{"formula": "near-interface V_O–F complex for SiO₂ on Si₀.₇₅Ge₀.₂₅(001) pseudomorphically strained to Si", "case": "located in Si₀.₇₅Ge₀.₂₅, interface 1 at a distance of 0.3 Å", "xc": "r²SCAN", "remark": "one site in one model; a metastable level in HSE06; the same calculation in HSE06 missed its lab check", "Et − Ev (+1/0), Si₀.₇₅Ge₀.₂₅ [eV]": 0.45, "Et − Ev (0/-1), Si₀.₇₅Ge₀.₂₅ [eV]": 0.36}
{"formula": "N on Si's site with added H near the interface of pseudomorphic Si0.75Ge0.25 on Si(001)", "case": "0.3 Å into the Si0.75Ge0.25 from interface 1", "xc": "HSE", "remark": "one site in one model; one charge is only metastable; the passivant doesn't stay bonded at the defect; this method missed its lab check", "Et − Ev (+1/0), Si₀.₇₅Ge₀.₂₅ [eV]": -0.27, "Et − Ev (0/-1), Si₀.₇₅Ge₀.₂₅ [eV]": 1.20}
{"formula": "V_Si near the interface of HfO₂ over SiO₂ on Si₀.₇₅Ge₀.₂₅(001) biaxially strained to Si", "case": "depth 3.1 Å into Si₀.₇₅Ge₀.₂₅ from interface 4 (bottom Si₀.₇₅Ge₀.₂₅(001)/SiO₂ interface), bonded to 2 Ge and 2 Si", "xc": "r²SCAN", "remark": "one site in one model; one charge is only metastable; a nearby site is lower; a lower state of another sort isn't counted; not converged with the cell's size; the same calculation in HSE06 missed its lab check", "Et − Ev (+1/0), Si₀.₇₅Ge₀.₂₅ [eV]": -0.10}